Relaxed structures from a DFT study of Ru on Si's site at the perfect screw dislocation in Si (Fd-3m)

They can include metastable forms and reference structures, such as a clean host or a free molecule. Learned potentials proposed many of the starting structures, and made any amorphous part.

The defect in the dipole's cell (RuSi575, charge -1, net moment 1 μB), relaxed in r2SCAN:
576
Lattice="20.3435 -18.8596 1.9249 19.8426 18.8596 -1.9245 0 0 15.3992" pbc="T T T"
Si 28.894 9.809 -0.955
Si 13.282 8.972 -0.697
Si 26.663 9.059 -0.735
Si 13.279 6.615 -0.63
Si 15.503 9.775 -0.554
Si 24.412 13.006 -0.574
Si 17.765 5.876 -0.463
Si 24.447 5.918 -0.535
Si 19.984 6.682 -0.453
Si 19.974 9.039 -0.494
Si 22.197 9.842 -0.536
Si 15.499 12.133 -0.52
Si 22.188 12.201 -0.483
Si 17.718 12.935 -0.443
Si 17.794 3.522 -0.324
Si 17.693 15.291 -0.31
Si 19.905 16.105 -0.287
Si 13.57 -0.453 0.047
Si 32.244 0.316 0.036
Si 15.735 0.363 -0.032
Si 39.038 0.384 0.014
Si 19.836 18.457 -0.04
Si 5.59 0.442 0.083
Si 24.662 -3.502 0.386
Si 13.504 -2.812 0.358
Si 28.919 0.386 0.434
Si 5.485 2.787 0.359
Si 34.528 3.489 0.409
Si 26.89 -2.704 0.519
Si 11.319 -3.703 0.644
Si 32.322 2.663 0.569
Si 7.717 3.513 0.607
Si 11.307 -6.022 0.719
Si 7.712 5.889 0.699
Si 29.156 -6.642 0.821
Si 30.021 6.657 0.847
Si 30.022 9.018 0.922
Si 9.056 -6.691 1.044
Si 9.926 6.662 1.044
Si 9.927 9.028 0.96
Si 27.781 5.941 1.145
Si 31.357 -5.834 1.152
Si 31.329 -3.437 1.192
Si 27.791 3.602 1.189
Si 12.159 9.784 1.176
Si 25.549 9.843 1.234
Si 12.204 2.679 1.347
Si 14.41 5.845 1.34
Si 25.545 12.209 1.3
Si 6.76 -2.665 1.38
Si 16.633 6.646 1.436
Si 23.329 6.702 1.4
Si 16.626 9.002 1.387
Si 23.321 9.061 1.371
Si 18.847 9.806 1.431
Si 14.377 12.919 1.392
Si 4.542 -3.489 1.502
Si 33.573 -2.79 1.537
Si 25.585 2.777 1.517
Si 14.426 3.487 1.488
Si 21.108 5.902 1.478
Si 18.836 12.162 1.476
Si 21.055 12.967 1.466
Si 10.283 -0.55 1.604
Si 18.919 2.735 1.634
Si 21.132 3.545 1.609
Si 21.024 15.322 1.609
Si 25.528 0.423 1.836
Si 23.355 -0.386 1.91
Si 33.488 -0.445 1.863
Si 2.186 0.415 1.911
Si 12.403 0.354 1.881
Si 18.991 0.384 1.897
Si 35.704 0.367 1.937
Si 16.783 -0.431 1.95
Si 6.671 -0.34 2.03
Si 19.151 -16.123 2.187
Si 21.364 -15.307 2.205
Si 21.287 -3.538 2.203
Si 16.833 -2.785 2.182
Si 23.501 -2.726 2.246
Si 21.348 -12.951 2.334
Si 19.095 -6.697 2.336
Si 21.314 -5.892 2.344
Si 14.62 -3.59 2.288
Si 35.66 2.711 2.277
Si 4.358 3.575 2.285
Si 16.887 -12.213 2.378
Si 23.567 -12.146 2.407
Si 16.882 -9.856 2.425
Si 23.57 -9.787 2.438
Si 19.102 -9.053 2.38
Si 14.632 -5.945 2.419
Si 14.666 -13.013 2.472
Si 25.799 -6.622 2.508
Si 10.153 -2.774 2.511
Si 12.414 -9.095 2.624
Si 25.79 -8.978 2.573
Si 12.417 -6.746 2.63
Si 28.054 -3.484 2.573
Si 31.162 3.5 2.58
Si 28.036 -5.853 2.692
Si 8.812 2.869 2.654
Si 31.153 5.858 2.712
Si 8.706 0.562 2.931
Si 28.794 0.557 2.911
Si 28.895 9.822 2.9
Si 7.935 -5.87 3.036
Si 11.059 5.853 3.037
Si 32.499 -6.718 3.079
Si 28.913 2.869 3.084
Si 26.673 6.69 3.13
Si 26.668 9.053 3.13
Si 7.944 -3.5 3.155
Si 30.268 -2.752 3.195
Si 11.061 3.486 3.179
Si 13.284 6.64 3.221
Si 13.276 9.003 3.151
Si 24.445 5.924 3.32
Si 15.504 9.782 3.296
Si 22.194 9.836 3.311
Si 15.494 12.138 3.328
Si 24.408 12.996 3.265
Si 34.706 -3.586 3.448
Si 24.467 3.569 3.44
Si 17.758 5.869 3.384
Si 19.979 6.676 3.393
Si 19.971 9.033 3.353
Si 22.185 12.194 3.364
Si 17.714 12.941 3.409
Si 3.391 -2.72 3.486
Si 15.565 2.699 3.471
Si 17.782 3.512 3.521
Si 17.688 15.298 3.545
Si 36.919 -2.783 3.557
Si 22.253 2.765 3.553
Si 19.901 16.107 3.569
Si 26.752 -0.345 3.742
Si 3.234 -0.379 3.825
Si 20.104 -0.403 3.85
Si 36.874 -0.429 3.805
Si 15.606 0.356 3.825
Si 22.294 0.414 3.818
Si 39.079 0.384 3.849
Si 19.827 18.457 3.844
Si 13.381 -0.459 3.929
Si 5.4 0.435 3.901
Si 32.507 0.361 3.9
Si 22.491 -16.094 4.104
Si 18.033 -15.342 4.149
Si 17.955 -3.569 4.122
Si 20.166 -2.755 4.097
Si 24.641 -3.488 4.236
Si 13.49 -2.804 4.207
Si 30.392 -0.555 4.18
Si 5.47 2.794 4.211
Si 18.01 -12.986 4.281
Si 24.688 -12.931 4.334
Si 20.23 -12.179 4.27
Si 20.225 -9.821 4.308
Si 22.446 -9.017 4.348
Si 15.758 -6.725 4.332
Si 22.442 -6.658 4.295
Si 17.976 -5.923 4.254
Si 34.522 3.49 4.263
Si 13.542 -12.237 4.443
Si 15.76 -9.081 4.366
Si 24.664 -5.85 4.389
Si 26.861 -2.673 4.355
Si 32.3 2.686 4.411
Si 26.911 -12.148 4.504
Si 13.542 -9.886 4.505
Si 26.913 -9.793 4.514
Si 11.258 -3.528 4.458
Si 7.656 3.685 4.493
Si 11.266 -5.903 4.555
Si 7.67 6.004 4.566
Si 29.15 -6.681 4.683
Si 30.02 6.659 4.698
Si 29.142 -9.04 4.759
Si 9.93 9.025 4.815
Si 30.02 9.019 4.77
Si 9.051 -6.673 4.902
Si 9.922 6.668 4.89
Si 31.403 -6.016 5.005
Si 27.8 5.895 5.028
Si 31.41 -3.697 5.068
Si 27.806 3.528 5.114
Si 12.162 9.77 5.057
Si 25.536 9.861 5.078
Si 6.769 -2.697 5.201
Si 12.214 2.65 5.225
Si 14.408 5.836 5.188
Si 23.32 6.705 5.25
Si 16.625 9.001 5.236
Si 23.315 9.063 5.221
Si 25.532 12.217 5.15
Si 4.547 -3.506 5.341
Si 14.434 3.473 5.342
Si 21.1 5.905 5.327
Si 16.633 6.641 5.287
Si 18.849 9.806 5.28
Si 18.839 12.164 5.324
Si 14.381 12.912 5.252
Si 21.06 12.97 5.315
Si 33.595 -2.812 5.384
Si 25.58 2.786 5.374
Si 8.685 0.532 5.454
Si 18.911 2.736 5.479
Si 21.124 3.55 5.455
Si 21.033 15.328 5.457
Si 33.657 -0.455 5.732
Si 6.565 -0.373 5.736
Si 18.97 0.384 5.724
Si 25.659 0.44 5.665
Si 16.78 -0.434 5.754
Si 23.443 -0.374 5.757
Si 2.191 0.412 5.814
Si 35.823 0.359 5.791
Si 12.301 0.324 5.875
Si 19.166 -16.125 6.034
Si 16.827 -2.784 6.023
Si 21.377 -15.315 6.053
Si 14.616 -3.594 6.133
Si 21.289 -3.531 6.057
Si 23.504 -2.717 6.106
Si 35.674 2.701 6.119
Si 4.356 3.572 6.143
Si 21.355 -12.959 6.183
Si 16.885 -12.211 6.23
Si 19.101 -9.05 6.233
Si 19.095 -6.694 6.19
Si 21.314 -5.887 6.197
Si 14.664 -13.013 6.331
Si 23.573 -12.155 6.258
Si 16.88 -9.854 6.278
Si 23.567 -9.799 6.287
Si 14.633 -5.948 6.261
Si 12.409 -9.088 6.448
Si 25.794 -9.016 6.417
Si 12.41 -6.731 6.433
Si 25.788 -6.654 6.352
Si 28.007 -3.506 6.397
Si 8.82 2.755 6.361
Si 31.126 3.48 6.447
Si 28.013 -5.872 6.538
Si 10.163 -2.884 6.505
Si 31.137 5.849 6.562
Si 30.362 -0.591 6.672
Si 28.892 9.817 6.748
Si 10.266 -0.577 6.78
Si 7.918 -5.866 6.894
Si 30.257 -2.9 6.916
Si 11.042 5.848 6.883
Si 32.507 -6.739 6.989
Si 7.915 -3.499 7.034
Si 28.906 2.765 7.048
Si 11.029 3.479 7.003
Si 26.653 6.729 6.956
Si 13.283 8.968 7.006
Si 26.656 9.076 6.965
Si 13.28 6.612 7.071
Si 15.503 9.774 7.147
Si 24.413 13.002 7.125
Si 17.766 5.876 7.237
Si 24.439 5.927 7.166
Si 19.986 6.681 7.247
Si 19.974 9.038 7.206
Si 22.197 9.841 7.164
Si 15.498 12.132 7.184
Si 22.188 12.2 7.217
Si 34.704 -3.593 7.309
Si 3.409 -2.723 7.33
Si 15.583 2.708 7.33
Si 24.452 3.573 7.293
Si 17.717 12.935 7.26
Si 36.914 -2.785 7.419
Si 22.24 2.767 7.398
Si 17.796 3.522 7.377
Si 17.691 15.292 7.397
Si 19.903 16.104 7.417
Si 32.385 0.309 7.606
Si 22.277 0.414 7.633
Si 13.572 -0.451 7.748
Si 3.361 -0.379 7.691
Si 20.075 -0.403 7.682
Si 26.643 -0.38 7.691
Si 36.86 -0.436 7.707
Si 15.738 0.365 7.669
Si 39.05 0.382 7.724
Si 19.826 18.455 7.679
Si 5.587 0.44 7.786
Si 20.155 -2.754 7.946
Si 28.755 0.543 7.93
Si 22.488 -16.093 7.967
Si 18.04 -15.341 7.993
Si 17.944 -3.564 7.97
Si 18.014 -12.986 8.129
Si 20.232 -12.181 8.116
Si 22.438 -6.664 8.145
Si 17.968 -5.921 8.105
Si 24.641 -3.506 8.086
Si 13.505 -2.811 8.059
Si 5.484 2.785 8.061
Si 34.52 3.466 8.099
Si 24.689 -12.931 8.195
Si 20.225 -9.825 8.156
Si 15.753 -9.082 8.218
Si 22.445 -9.021 8.197
Si 15.748 -6.725 8.184
Si 24.66 -5.865 8.236
Si 26.861 -2.704 8.228
Si 32.301 2.641 8.227
Si 13.526 -12.23 8.294
Si 11.32 -3.701 8.344
Si 7.716 3.51 8.308
Si 26.904 -12.13 8.403
Si 13.525 -9.866 8.352
Si 26.908 -9.781 8.393
Si 11.308 -6.02 8.42
Si 7.71 5.885 8.402
Si 29.144 -6.676 8.531
Si 29.144 -9.037 8.611
Si 30.018 6.667 8.552
Si 30.024 9.026 8.623
Si 9.055 -6.685 8.746
Si 9.925 6.656 8.747
Si 9.925 9.02 8.668
Si 31.367 -5.926 8.865
Si 31.355 -3.566 8.943
Si 27.756 3.682 8.931
Si 27.765 6 8.863
Si 12.161 9.766 8.888
Si 25.549 9.846 8.942
Si 12.204 2.679 9.048
Si 14.41 5.847 9.043
Si 25.545 12.211 9.003
Si 6.761 -2.667 9.08
Si 16.634 6.646 9.137
Si 23.328 6.705 9.105
Si 16.626 9.002 9.088
Si 23.32 9.063 9.073
Si 18.847 9.806 9.131
Si 14.374 12.917 9.096
Si 4.542 -3.492 9.202
Si 33.574 -2.81 9.234
Si 25.571 2.792 9.22
Si 14.427 3.488 9.19
Si 21.108 5.902 9.181
Si 18.836 12.162 9.177
Si 21.055 12.966 9.167
Si 10.284 -0.549 9.303
Si 18.921 2.736 9.337
Si 21.133 3.546 9.315
Si 21.023 15.321 9.31
Si 25.496 0.435 9.533
Si 33.446 -0.47 9.562
Si 23.333 -0.381 9.61
Si 35.673 0.348 9.635
Si 2.179 0.413 9.62
Si 12.405 0.355 9.582
Si 18.993 0.385 9.606
Si 16.785 -0.43 9.655
Si 6.672 -0.341 9.73
Si 19.154 -16.125 9.889
Si 21.365 -15.309 9.907
Si 21.281 -3.539 9.903
Si 16.834 -2.784 9.884
Si 23.491 -2.723 9.948
Si 21.347 -12.954 10.035
Si 19.092 -6.701 10.037
Si 21.31 -5.893 10.046
Si 14.622 -3.589 9.989
Si 35.648 2.696 9.976
Si 4.356 3.574 9.988
Si 16.881 -12.223 10.077
Si 23.564 -12.15 10.108
Si 16.877 -9.864 10.125
Si 23.565 -9.793 10.139
Si 19.099 -9.058 10.081
Si 14.634 -5.944 10.12
Si 14.657 -13.029 10.169
Si 25.788 -6.634 10.207
Si 10.154 -2.773 10.212
Si 12.415 -9.091 10.325
Si 25.783 -8.987 10.274
Si 12.418 -6.742 10.331
Si 28.034 -3.511 10.265
Si 31.158 3.473 10.269
Si 28.02 -5.871 10.393
Si 28.804 0.548 10.407
Si 8.812 2.868 10.355
Si 31.155 5.839 10.401
Si 8.707 0.562 10.631
Si 28.896 9.824 10.603
Si 7.935 -5.868 10.738
Si 11.059 5.852 10.74
Si 32.502 -6.743 10.808
Si 28.911 2.845 10.76
Si 26.667 9.063 10.844
Si 7.945 -3.498 10.856
Si 30.249 -2.808 10.851
Si 11.061 3.485 10.88
Si 13.284 6.639 10.927
Si 26.673 6.704 10.857
Si 13.276 9.001 10.863
Si 24.447 5.926 11.026
Si 15.504 9.783 10.997
Si 22.194 9.836 11.013
Si 15.493 12.139 11.031
Si 24.409 12.996 10.967
Si 17.759 5.869 11.085
Si 19.979 6.676 11.095
Si 19.971 9.033 11.054
Si 22.186 12.194 11.065
Si 17.713 12.942 11.109
Si 34.695 -3.587 11.161
Si 3.391 -2.722 11.186
Si 15.566 2.699 11.172
Si 17.784 3.512 11.223
Si 24.47 3.571 11.153
Si 17.684 15.299 11.246
Si 36.907 -2.783 11.262
Si 22.257 2.765 11.26
Si 19.897 16.107 11.269
Si 26.786 -0.334 11.387
Si 3.236 -0.38 11.528
Si 36.816 -0.433 11.533
Si 15.607 0.356 11.528
Si 22.309 0.415 11.535
Si 19.819 18.458 11.541
Si 13.381 -0.459 11.63
Si 20.115 -0.401 11.56
Si 32.401 0.318 11.608
Si 5.402 0.436 11.602
Si 39.039 0.379 11.562
Si 22.489 -16.096 11.808
Si 18.023 -15.351 11.846
Si 17.957 -3.568 11.824
Si 20.169 -2.754 11.802
Si 30.275 -0.619 11.751
Si 24.652 -3.478 11.928
Si 13.491 -2.803 11.908
Si 5.471 2.795 11.912
Si 18.005 -12.992 11.981
Si 24.687 -12.931 12.036
Si 20.226 -12.181 11.97
Si 20.224 -9.823 12.009
Si 22.446 -9.015 12.049
Si 15.758 -6.727 12.032
Si 22.446 -6.655 11.996
Si 17.976 -5.924 11.956
Si 26.87 -2.654 12.048
Si 34.507 3.475 11.959
Si 13.539 -12.245 12.14
Si 15.759 -9.085 12.066
Si 24.669 -5.841 12.089
Si 32.289 2.658 12.107
Si 26.909 -12.148 12.205
Si 13.541 -9.891 12.203
Si 26.912 -9.792 12.216
Si 11.259 -3.527 12.158
Si 7.656 3.687 12.194
Si 11.267 -5.902 12.256
Si 7.671 6.007 12.267
Si 29.146 -6.678 12.387
Si 30.029 6.642 12.395
Si 29.139 -9.036 12.461
Si 9.93 9.032 12.516
Si 30.023 9.007 12.466
Si 9.052 -6.671 12.603
Si 9.922 6.673 12.591
Si 31.389 -5.998 12.712
Si 27.818 5.857 12.729
Si 31.368 -3.677 12.787
Si 27.844 3.475 12.823
Si 12.158 9.789 12.762
Si 25.536 9.864 12.788
Si 6.77 -2.697 12.901
Si 12.214 2.65 12.925
Si 14.409 5.834 12.89
Si 16.626 9.001 12.936
Si 23.316 9.062 12.923
Si 25.532 12.219 12.855
Si 4.548 -3.506 13.041
Si 14.434 3.471 13.043
Si 21.101 5.904 13.029
Si 16.632 6.642 12.987
Si 23.321 6.704 12.954
Si 18.849 9.806 12.979
Si 18.84 12.164 13.022
Si 14.377 12.918 12.953
Si 21.061 12.971 13.014
Si 33.563 -2.821 13.085
Si 25.603 2.778 13.077
Si 8.687 0.532 13.153
Si 18.912 2.736 13.181
Si 21.125 3.549 13.159
Si 21.034 15.328 13.154
Si 6.568 -0.373 13.435
Si 18.974 0.384 13.428
Si 25.74 0.436 13.36
Si 33.496 -0.483 13.494
Si 16.783 -0.435 13.456
Si 23.5 -0.371 13.463
Si 35.706 0.342 13.515
Si 2.186 0.414 13.511
Si 12.3 0.324 13.575
Si 19.154 -16.128 13.736
Si 16.828 -2.785 13.724
Si 21.369 -15.316 13.753
Si 14.617 -3.595 13.833
Si 21.301 -3.527 13.758
Si 23.521 -2.715 13.805
Si 35.65 2.693 13.825
Si 4.356 3.577 13.841
Si 21.355 -12.957 13.883
Si 16.879 -12.217 13.93
Si 19.101 -9.051 13.933
Si 19.098 -6.694 13.89
Si 21.319 -5.884 13.897
Si 14.659 -13.024 14.029
Si 23.575 -12.148 13.957
Si 16.879 -9.858 13.977
Si 23.576 -9.787 13.987
Si 14.633 -5.949 13.96
Si 12.409 -9.091 14.146
Si 25.804 -8.992 14.116
Si 12.409 -6.734 14.132
Si 25.814 -6.622 14.05
Si 28.079 -3.416 14.075
Si 8.821 2.756 14.06
Si 28.041 -5.805 14.233
Si 10.163 -2.883 14.205
Ru 30.355 -0.282 14.206
Si 31.161 3.468 14.154
Si 31.148 5.838 14.261
Si 30.302 -2.554 14.546
Si 10.265 -0.578 14.48
Si 7.918 -5.865 14.595
Si 11.042 5.849 14.581
Si 32.495 -6.713 14.694
Si 7.915 -3.499 14.734
Si 28.987 2.623 14.713
Si 11.029 3.481 14.702
Si 26.666 6.706 14.651
Si 34.694 -3.588 15.007
Si 3.41 -2.721 15.028
Si 15.583 2.706 15.029
Si 24.464 3.562 14.991
Si 36.905 -2.783 15.117
Si 22.248 2.763 15.098
Si 22.303 0.41 15.329
Si 3.364 -0.377 15.383
Si 20.092 -0.403 15.38
Si 26.733 -0.38 15.417
Si 36.841 -0.432 15.39
Si 20.161 -2.753 15.644
Si 22.486 -16.091 15.665
Si 18.023 -15.349 15.693
Si 17.948 -3.563 15.669
Si 18.009 -12.992 15.828
Si 20.228 -12.183 15.814
Si 22.446 -6.661 15.843
Si 17.97 -5.919 15.804
Si 24.692 -12.926 15.894
Si 20.226 -9.825 15.855
Si 15.755 -9.08 15.916
Si 22.447 -9.018 15.895
Si 15.75 -6.724 15.883
Si 24.67 -5.859 15.934
Si 13.53 -12.23 15.992
Si 13.528 -9.866 16.05
Si 26.907 -12.119 16.101
Si 26.916 -9.766 16.09
Si 29.149 -9.012 16.307
